Q: What does r2SCAN with spin–orbit coupling give for holes in NaCa4(BO3)3 in Ama2 (remark: The holes are so heavy that they may hop rather than move in bands, which the calculation assumes)?
A: The Seebeck coefficient S at room temperature and doping concentration 1e+18 cm⁻³ is 735 μV K⁻¹, the Seebeck coefficient S at room temperature and doping concentration 1e+19 cm⁻³ is 537 μV K⁻¹, the Seebeck coefficient S at room temperature and doping concentration 1e+20 cm⁻³ is 339 μV K⁻¹ and the Seebeck coefficient S at room temperature and doping concentration 1e+21 cm⁻³ is 139 μV K⁻¹.

Q: What does HSE06 with spin–orbit coupling give for SrPtSi in P213?
A: The ratio of electrical conductivity to relaxation time at room temperature without doping is 150 ×10¹⁸ per Ω m s, the ratio of electrical conductivity to relaxation time at 600 K without doping is 150 ×10¹⁸ per Ω m s and the ratio of electrical conductivity to relaxation time at 900 K without doping is 150 ×10¹⁸ per Ω m s.